{"formula": "hexagonal TmCo4B", "sg": "P6/mmm", "case": "(0001)-oriented surface, terminated by 3 Co, with TmB2 beneath", "xc": "r2SCAN", "work function [eV]": 4.5}
{"formula": "Hf3ZrO8", "sg": "P1", "case": "N on O's site, site 1a at 0.81 0.75 0.74", "xc": "r2SCAN with HSE06 band edges", "unpaired electrons (charge +3)": 0.00, "unpaired electrons (charge +2)": 1, "unpaired electrons (charge +1)": 0.00, "unpaired electrons (charge 0)": 1, "unpaired electrons (charge -1)": 0.00}
{"formula": "Sr3GeN3", "sg": "R-3", "case": "(01-12) surface, ending in Sr over N", "xc": "r2SCAN", "surface energy [J/m2]": 0.8}
{"formula": "monoclinic Cu2TiTe3", "sg": "C2/m", "case": "Ti interstitial, in the growth that favours it most", "xc": "r2SCAN with HSE06 band edges", "remark": "further charges may be stable", "formation energy with Fermi level at valence band top (charge +3) [eV]": 0.86, "formation energy with Fermi level at valence band top (charge +2) [eV]": 0.68, "formation energy with Fermi level at valence band top (charge +1) [eV]": 0.81, "formation energy with Fermi level at valence band top (charge 0) [eV]": 1.07}
{"formula": "hexagonal cesium cadmium bromide", "sg": "P6_3/mmc", "case": "Ag dopant on a Cd site", "xc": "r2SCAN+rVV10 with HSE06 band edges", "emission width at 300 K (electron capture at charge 0) [eV]": 0.50}
{"formula": "monoclinic iridium diphosphide", "sg": "P2_1/c", "case": "small electron polaron", "xc": "r2SCAN", "remark": "no self-trapped carrier was found", "trapping energy [eV]": 0.00}
{"formula": "tetragonal lanthanum oxyfluoride", "case": "neutral La vacancy, La-rich", "xc": "r2SCAN", "unrelaxed formation energy [eV]": 15.86, "change of net moment [μB]": 1}
{"formula": "monoclinic Sr2In2O5", "sg": "C2/m", "case": "La dopant on a Sr site", "xc": "HSE06", "transition level above valence band (+1/0) [eV]": 3.01, "transition level below conduction band (+1/0) [eV]": 0.02}
{"formula": "monoclinic SrCa3IrO6", "sg": "C2", "case": "(010)-oriented surface, Ca2O2-terminated, with Ca beneath, from the bulk band edges", "xc": "r2SCAN", "electron affinity [eV]": 3.0}
{"formula": "Zr2WO4(PO4)2", "sg": "Pbcn", "case": "Cl on O's site, site 8d at 0.15 0.04 0.93, in the growth that favours it most", "xc": "r2SCAN with HSE06 band edges", "formation energy with Fermi level at valence band top (charge +1) [eV]": -1.43, "formation energy with Fermi level at valence band top (charge 0) [eV]": 2.33, "formation energy with Fermi level at valence band top (charge -1) [eV]": 6.64}
{"formula": "monoclinic CaBiCuS3", "sg": "P2_1/m", "case": "(100)-oriented surface, Cu-terminated, with S beneath", "xc": "r2SCAN", "empty surface states below conduction bottom [eV]": 0.16, "tensile surface stress averaged over directions [N/m]": 1.0}
{"formula": "monoclinic Ca3Ga2N4", "sg": "C2/c", "case": "antisite Ga on the N sublattice, site 8f at 0.12 0.33 0.02", "xc": "r2SCAN with HSE06 band edges", "remark": "further charges may be stable", "transition level above valence band (0/-1) [eV]": 1.77, "transition level below conduction band (0/-1) [eV]": 1.41, "transition level above valence band (-1/-2) [eV]": 2.62, "transition level below conduction band (-1/-2) [eV]": 0.56}
{"formula": "monoclinic Ge4SeS3", "sg": "Pm", "case": "(103)-oriented surface, GeSeS-terminated, with Ge beneath, from the bulk band edges", "xc": "r2SCAN+rVV10", "ionization energy [eV]": 4.9}
{"formula": "trigonal K3NaP2O6F2", "sg": "P-3m1", "case": "(0001)-oriented surface, terminated by half a layer of K, with F beneath", "xc": "r2SCAN", "surface energy [J/m2]": 0.3}
{"formula": "monoclinic Tl2Hg3S4", "sg": "C2/c", "case": "(001)-oriented surface, Tl-terminated, with S beneath, from the bulk band edges", "xc": "HSE06", "ionization energy [eV]": 5.5}
{"formula": "monoclinic PtPBr2", "sg": "Cm", "xc": "r2SCAN+rVV10", "theoretical layer band gap [eV]": 0.00}